cristobalite-like GeSe2 (space group I-42d, tetragonal), interstitial B atom (B_i), at the chemical-potential limit giving the lowest formation energy, Δμ(B) = -0.11 eV (elemental reference) | r2SCAN+rVV10 with HSE06 band edges (remark: a lower state may be missing; the guest may have taken a host atom's site; not checked against measurements) | defect formation energy of the +2 charge state for EF at the valence band edge: 0.46 eV | defect formation energy of the +1 charge state for EF at the valence band edge: 0.94 eV
gaseous AlFCl2, name: dichlorofluoroaluminium | binary-encounter-Bethe (BEB) theory on Hartree-Fock orbitals with an ωB97M-V threshold (remark: not checked against measurements) | peak total electron-impact ionisation cross-section: 8.95 Å² | electron energy at the peak of the ionisation cross section: 77 eV
stepwise complex formation reaction [CoF(H2O)5]²⁺ + F⁻ ⇌ [CoF2(H2O)4]⁺ + H2O in aqueous medium | ωB97M-V/SMD//B3LYP-D4 with 12 explicit outer waters (remark: this method missed its lab check; the method's mean absolute error on like measurements is 1.8 log units) | lg K for complex formation at 25 °C: -0.3 | standard Gibbs energy of reaction (ΔrG°) at 25 °C: 1.5 kJ mol⁻¹
Ru(0001) surface with a monolayer of hydrogen adsorbed at fcc hollow sites, F atom (bonded to Ru of the surface; F-surface Ru 2.01 Å) of reacted ClF3 (split into ClF2 (on Ru) and F (on Ru)), coverage 0.99 × 10¹⁴ cm⁻² | PBEsol ΔSCF on r2SCAN+rVV10 geometries (remark: its lab check passed, but had no case like this; other products may be lower) | F 1s XPS peak position on a Fermi-referenced binding-energy scale calibrated with one measured line: 682.15 eV
titanium-doped ZrO2 in the polar Pca2_1 phase, Ti on 6.25% of cation sites, zero stress, single Zr30Ti2O64 SQS, single domain, axis 1 ∥ long axis, axis 3 ∥ P (fluorite reference) | DFT-LDA (remark: not checked against measurements) | piezoelectric strain constant d33: -3.5 pm/V | piezoelectric strain constant d31: -2.1 pm/V | piezoelectric strain constant d32: -3.1 pm/V | piezoelectric strain constant d15: -3.5 pm/V | piezoelectric strain constant d24: 9.6 pm/V | effective d33,f of a film clamped by its substrate, along c: -5.22 pm/V
MoSi2 (space group I4/mmm), free-standing 1.13 nm thick (110) film, 5 atomic layers, 300 K, current along [1-1-1] | r²SCAN (remark: not checked against measurements) | ballistic conductance per unit width G/W: 4.59 G₀/nm | conductance per unit cross-section in the ballistic limit: 0.314 ×10¹⁵ S/m² | ballistic G/A as a fraction of the bulk value: 2.32 | ratio of electrical conductivity to that of the bulk for a common constant relaxation time: 1.53
the gas-phase dissociative ionization e⁻ + WF2Cl → WF2⁺ + Cl + 2 e⁻ | PBE0-D3(BJ)//ωB97X-D3(BJ) (remark: not checked against measurements) | thermochemical threshold Eth(0 K): 12.58 eV
F⁻-mediated splitting of Sn(OH)3-OSn(OH)3 (SnO2 model cluster) at its Sn–O bond under aqueous conditions, 3 extra explicit H2O, [etchant] = 1 M, incoming ligand coordinates to the metal first | LC-ωPBE-D3(BJ)/SMD//B3LYP-D4 (remark: this method missed its lab check; includes the metal's uptake of water; the metal may hold too few waters; forms with a further bridge, which can be much lower, were left out) | free energy of the pre-reaction complex with respect to the isolated reactants at 25 °C: -60.0 kJ mol⁻¹ | ΔG_TS1 vs. isolated reactants (Sn–F bond making plus 2 H transfers, T = 25 °C): -20.3 kJ mol⁻¹ | Gibbs free energy change from the separated reactants to the bond-intact intermediate bearing a new non-water ligand on the metal center at 25 °C: -42.4 kJ mol⁻¹ | ΔG of TS2 vs. separated reactants (Sn–O cleavage, 25 °C): -39.3 kJ mol⁻¹ | product-complex free energy at 25 °C, referenced to the free reactants: -68.4 kJ mol⁻¹
aqueous conversion of [Cu(C4H5NO4)(H2O)]⁻ (T-shaped, singlet, ligand bound by 1 amine N and 1 carboxyl O) to [Cu(C4H6NO4)(OH)]⁻ (linear, singlet, ligand bound by 1 amine N, protonated at carboxyl O), balanced by liquid water; ligand, in any protonation state: L-aspartate | r2SCAN-D4/SMD//B3LYP-D4 with no outer waters (remark: not checked against measurements) | ΔG° at 25 °C: -1.9 kJ mol⁻¹
a Mo vacancy near the interface of h-BN on monolayer MoS2, 3.1 Å into the monolayer MoS2 from interface 2, at a site bonded to 6 S | HSE06+D3(BJ) (remark: one site in one model; one charge is only metastable; the carrier is trapped on other atoms nearby; not converged with the cell's size; this method missed its lab check) | (-2/-3) charge transition level above the VBM of monolayer MoS2: 2.51 eV | transition level below conduction band of monolayer MoS2 (-2/-3): -0.39 eV | transition level above valence band of h-BN (-2/-3): 2.92 eV | transition level below conduction band of h-BN (-2/-3): 2.61 eV
cubic BAs (space group F-43m), interstitial Ni, neutral | PBEsol (partly with r2SCAN force constants) + T-matrix and Boltzmann transport (remark: the same calculation in r2SCAN missed its lab check) | defect density threshold for 10% suppression of κph at T = 300 K: 1.4e+18 cm⁻³ | defect density threshold for 50% suppression of κph at T = 300 K: 1.5e+19 cm⁻³
gas-phase dissociation Nb(O)Me⁺ → NbO + CH3⁺ | ωB97M-V//ωB97X-D3(BJ) (remark: not checked against measurements) | energy change on dissociation at 0 K: 5.13 eV